| Formula | Space group | Case | Theory | Remark | E − EWZ [meV/atom] |
|---|---|---|---|---|---|
| layered hexagonal aluminum nitride | P6_3/mmc | P63/mmc symmetry prior to optimization | PBE+D3(BJ) | doubtful: it includes the strain energy of another functional's geometry | 100.4 |